First-principles data

Within LAK on r2SCAN geometries, an O atom (bonded to 1 In, 1 Ga and 2 Zn; 3.42 Å from the defect) at an O vacancy (charge 0; the missing O was bonded to 1 Ga and 2 Zn; nearest metals Zn at 1.6 Å, Ga at 1.7 Å, Zn at 1.8 Å, Zn at 2.7 Å and Zn at 3.3 Å) in InGaZnO$_4$ in the amorphous state (remark: such values missed their lab check; a learned potential made the glass) is found to have a ¹⁷O quadrupolar coupling constant C_Q of 2.69 MHz.

gaseous InMe2(OiPr) (name: isopropoxodimethylindium) was studied in binary-encounter-Bethe (BEB) theory on Hartree-Fock orbitals with an ωB97M-V threshold (remark: not checked against measurements), where its total electron-impact ionization cross section at 70 eV equals 19.5 Å², its total electron-impact ionization cross section at 100 eV equals 19.2 Å², its total electron-impact ionization cross section at 200 eV equals 15.6 Å², its total electron-impact ionization cross section at 500 eV equals 9.37 Å² and its total electron-impact ionization cross section at 1000 eV equals 5.75 Å².

Within r2SCAN+rVV10, a C atom (in C3H9Pt; bonded to 3 H and Pt) of reacted Pt(MeCp)Me3 (split into C3H9Pt (on Si and Ti) and C6H7 (on Ti)) on clean C54-TiSi$_2$(001) slab (θ = 0.64 nm⁻²) (remark: the thin slab distorts; the surface is metastable, as it has a lower form; other products may be lower) is found to have a bonded C–H distance of 1.09 Å, a bonded C–Pt distance of 2.13 Å and a height above the topmost non-hydrogen atom of the adsorbate-free surface of 3.5 Å.

An N atom (in C6H18HfN3; bonded to 2 C and Hf; one of 3 alike) of the adsorbed product of the step O-H* + Hf(NMe2)4 → O-Hf(NMe2)3* + HNMe2 on (0001) surface of β-Si$_3$N$_4$ with OH and NH coverages of 6.0 and 6.0 nm⁻² (θ = 0.67 nm⁻²) was studied in PBEsol ΔSCF on r2SCAN+rVV10 geometries (remark: not checked against measurements; the surface is metastable, as it has a lower form; the product may have lower forms), where its N 1s binding energy shift relative to N bonded to 2 C and one Hf in gas-phase TDMAH equals 0.31 eV.

The band of the O-H stretch of OH bonded to two Al (the lower in wavenumber of 2 such; 4 modes per cell) at the reacting site before the step O-H* + MoOCl4 → O-MoOCl3* + HCl on hydroxylated α-Al2O3(0001), with 15.3 bridging OH per nm² (1.4 nm² cell) was studied in rev-vdW-DF2, where its mean bond distance of the stretching bonds equals 0.972 Å.

a free-standing HfO$_2$ slab (parent phase: monoclinic P21/c, orientation: ($\bar{1}$01), cation layers: 8) (surface loading of 5 H$_2$O for every 35 Å² of each face) was studied in LDA on r2SCAN+rVV10 geometries (remark: not checked against measurements; some molecules are loosely bound and turn easily; sensitive to the arrangement of H), where its magnitude of the vacuum potential step across the slab equals 0.16 eV.

Within transition-state theory on ωB97M-V//PBE0-D3(BJ), the gas-phase reaction AsH2(OiPr) → AsH3 + Me2CO (remark: not checked against measurements) is found to have a log10 of the first-order rate coefficient at the high-pressure limit, in s⁻¹, at 200 °C of -16.8, a log10 of the first-order rate coefficient at the high-pressure limit, in s⁻¹, at 300 °C of -11.6 and a log10 of the first-order rate coefficient at the high-pressure limit, in s⁻¹, at 400 °C of -7.9.

the gas-phase ion-pair formation e⁻ + BCl(NMe2) → B(NMe2)⁺ + Cl⁻ + e⁻ was studied in CCSD(T)//ωB97X-D3(BJ) (remark: not checked against measurements), where its thermodynamic energy threshold E$_{thr}$ at 0 K equals 8.54 eV.

the aqueous ligand substitution [MoO$_2$(O$_2$)(H$_2$O)$_2$] + H$_2$O$_2$ → [MoO(O$_2$)$_2$(H$_2$O)$_2$] + H$_2$O (ligand, in any protonation state: peroxide) was studied in DLPNO-CCSD(T)/CBS//B3LYP-D4 plus ωB97M-V/SMD solvation with no outer waters (remark: not checked against measurements, and ωB97M-V/SMD's mean absolute error on binding constants is 8.1 log units), where its base-10 logarithm of the equilibrium constant at 25 °C equals 7.6.

the gas-phase dissociative electron attachment e⁻ + Te(NHMe)2 → Te(NHMe)⁻ + NHMe was studied in ωB97M-V//ωB97X-D3(BJ) (remark: not checked against measurements), where its thermodynamic energy threshold E$_{thr}$ at 0 K equals 0.45 eV.

monoclinic (P21/c) Hf0.5Zr0.5O2 with Al on 6.25% of the cation sites and compensating vacancies on 1.56% of the O sites (clamped to the polar phase's (001) plane at +2% biaxial strain, in its own lowest orientation, one quasi-random Hf15Zr15Al2O63 cell) was studied in LDA (remark: not checked against measurements), where its mean static relative permittivity at constant strain equals 18.0, its static permittivity normal to the film at fixed strain, with its long axis in the film's plane and its twofold axis in the film's plane equals 20.3, its mean electronic dielectric constant equals 5.00, its lowest principal static κ at fixed strain equals 15.3, its intermediate principal component of the static permittivity tensor (clamped) equals 18.2 and its maximum principal static dielectric constant, strain-clamped equals 20.4.

Cu on Ga's site in wurtzite GaN (P63mc) (charge -1, spin 1/2, about Cs symmetry, nucleus: Ga with 4 N at 1.92 to 1.97 Å, 3.14 Å from the atom with the most spin) was studied in HSE06 (remark: the isotropic part lacks core polarization), where its ⁶⁹Ga principal hyperfine coupling constant (smallest in magnitude) equals -18.1 MHz, its intermediate-magnitude principal value of the ⁶⁹Ga hyperfine tensor equals -19.8 MHz and its ⁶⁹Ga principal hyperfine coupling constant (largest in magnitude) equals -21.1 MHz.

Within transition-state theory on optB88-vdW//r2SCAN+rVV10, the reaction [C2H3O2]* + Hf(OtBu)4 → OtBu* + [C2H3O2]Hf(OtBu)3* (Hf(OtBu)4 = tetrakis(tert-butoxo)hafnium) at a full inhibitor layer of acetic acid (bound by AcOH → C2H3O2* + ½ H2; 7.4 per nm²) on bare W(110) slab (1.48 nm² supercell, gas pressure 10 Pa) (remark: not checked against measurements; a surface atom is drawn up, over an unknown barrier; from a constrained structure, not a true saddle; the final products' energy is unknown; with estimated vibrations) is found to have a log10(net TOF / s⁻¹) at 150 °C, without competing reactions of -91.2, a log10(net TOF / s⁻¹) at 250 °C, without competing reactions of -75.2 and a log10(net TOF / s⁻¹) at 350 °C, without competing reactions of -64.3.

Ge on Si's site next to interstitial F in diamond cubic Si (Fd-3m) (charge -1, atom: Ge with 4 Si at 2.40 to 2.48 Å, part of the defect) was studied in PBEsol ΔSCF on r2SCAN geometries (remark: such values missed their lab check; one k-point can split like atoms by about 0.3 eV), where its Ge 2p binding energy minus that of germanium substituting for silicon in charge state 0 equals -0.56 eV.

atomic chlorine adsorbed on L12-structured Al$_3$Zr(111) at one atom per cell (periodic surface cell of 116 Å²) was studied in r2SCAN + Boltzmann transport (remark: this method missed its lab check on pure metals; a wider cell would probably scatter more), where its 1 - p (0 for a specular surface) equals 0.571, its thickness-normalised excess resistivity Δρ·d for one surface of a thick film equals 10.03 μΩ cm nm, its diffuse scattering cross-section per defect, σ$_{diff}$ equals 9.2 Å² and its defect contribution to resistivity times film thickness, relative to the clean surface and normalized to 1 defect/nm² equals 1.62 μΩ cm nm.

Within r2SCAN + transition-state theory with r2SCAN vibrations, the surface vacancy on fcc Cu(331) (ideal bulk termination) (remark: this method missed its lab check on pure metals' adatoms) is found to have a lg D$_{defect}$ (D in cm²/s, 300 °C, along [$\bar{1}$10]) of -7.8, a log10 [δ_sD_s (cm³/s)] parallel to [$\bar{1}$10], 100 °C of -22.7, a log10 [δ_sD_s (cm³/s)] parallel to [$\bar{1}$10], 300 °C of -18.4 and a log10 [δ_sD_s (cm³/s)] parallel to [$\bar{1}$10], 400 °C of -17.2.

An O atom (bonded to 2 In and 1 Ga at 1.90 to 2.20 Å) in amorphous In-Ga-Zn oxide (In:Ga:Zn = 3:1:2) (defect-free, quenched sample 2) was studied in LAK on r2SCAN geometries (remark: such values missed their lab check; a learned potential made the glass), where its ¹⁷O quadrupolar coupling constant C_Q equals 4.65 MHz.

Within TASK on r2SCAN geometries, Mg-doped InP (F-43m, 3.1×10²⁰ cm⁻³, 1.56% of In sites substituted) (non-SOC calculation, ordered array of charge-neutral dopants, undoped r2SCAN+rVV10 cell parameters) (remark: the same calculation in HSE06 missed its lab check) is found to have a computed energy gap change of the dopant-free host with an equal number of holes in a homogeneous neutralizing background of 0.007 eV, an absorption-edge upshift ΔE (undoped host + jellium, same hole concentration p) of 0.220 eV, a m*$_h$,opt of the undoped host at matched carrier density with jellium compensation of 0.488 m₀ and an unscreened intraband plasma energy ħω_p of the undoped host cell charged with an equal number of holes in jellium of 0.931 eV.

Within rev-vdW-DF2, SiHI on the (110) surface of molybdenum (remark: some starts fell apart, so it may be short-lived) is found to have a q$_{ads}$ (Bader) of -0.49 e, an adsorbate-induced work function change, one adsorbate per 1.12 nm² of 0.15 eV and a highest harmonic vibrational frequency of the adsorbate of 1502 1/cm.

an N dangling bond (backed by two Si) near the interface of Si3N4 on the polar faces of Al0.25Ga0.75N (2.7 Å into the amorphous Si3N4 from interface 1, the metal face, (0001), of Al0.25Ga0.75N against Si3N4, total charge 0, reaction: N• + H2 → N-H + H) was studied in HSE06 (remark: one path at one site in one model; the dangling bond's spin starts on another atom; the released atom ends up bonded, not free; not checked against measurements), where its E$_{IS}$ − E(DB⁰) − E(H$_2$, gas) equals 0.84 eV, its ΔE$_{FS}$ vs. DB⁰ + H$_2$(g) equals -0.84 eV and its E(separated products) − E(separated reactants) equals -0.29 eV.

Within ωB97M-V/SMD//B3LYP-D4, H$_3$PO$_4$(aq) + Si(OH)$_2$(OSiH$_3$)(CH$_2$SiH$_3$)(aq) → Si(OH)$_2$(CH$_2$SiH$_3$)(OP(O)(OH)$_2$)(aq) + SiH$_3$(OH)(aq) (solutes in molecular (undissociated) form, 1 M in pure water, implicit solvation only) (remark: checked against only a few measurements) is found to have a ΔG at 25 °C of 6.9 kJ mol⁻¹ and a reaction electronic energy of 2.8 kJ mol⁻¹.

the gas-phase reaction B(iPr)Cl2 → BCl2 + iPr was studied in a collision-limit estimate on ωB97M(2)//PBE0-D3(BJ) (remark: not checked against measurements), where its upper bound on log10(k∞/s⁻¹) at 200 °C equals -27.0, its upper bound on log10(k∞/s⁻¹) at 300 °C equals -18.9 and its upper bound on log10(k∞/s⁻¹) at 400 °C equals -13.2.

Within PBEsol, diffusion of Ir-site Pt via Ir vacancies in Ir (path: the lowest for long-range travel) (remark: this method missed its lab check) is found to have a lowest principal value of the migration dipole tensor, P$_{saddle}$ − ⟨P$_{ground}$⟩ with the ground state averaged over its orientations (positive when it dilates the lattice) of -1.5 eV, a middle principal value of the elastic dipole difference between the transition state and the orientational average of the ground state, positive for expansion of 5.4 eV and a largest principal value of the saddle-point elastic dipole tensor relative to the orientationally averaged ground-state dipole tensor (positive for lattice expansion) of 20.5 eV.

Within HSE06 + Boltzmann transport with a constant relaxation time, 211 MAX phase Ti$_2$AlC (structure optimized with r2SCAN) (remark: the same calculation in r2SCAN missed its lab check on Hall coefficients for a constant mean free path; so anisotropic that a polycrystal's value can lie far from the mean) is found to have an ordinary R$_H$ at 295 K (H ∥ a, low-field limit, negative if electron-like) of -6.57 ×10⁻¹⁰ m³/C, a low-field ordinary Hall coefficient R$_H$ at 295 K for B ∥ c of 1.22 ×10⁻¹⁰ m³/C and an orientationally averaged weak-field ordinary Hall coefficient at 295 K of -3.97 ×10⁻¹⁰ m³/C.